Calculated properties

Compound & Symmetry & System & Method & Mean nearest-neighbour (NN) spacing [angstrom] & Smallest first-neighbour distance of vanadium [angstrom] & Distance from vanadium to the furthest atom in its first coordination sphere [angstrom] \\
\hline
orthorhombic VMoC$_2$ & Pmma & +1.5% biaxial strain in the (010) plane, other dimensions held & GGA-PBE & 2.173 & 2.159 & 2.172 \\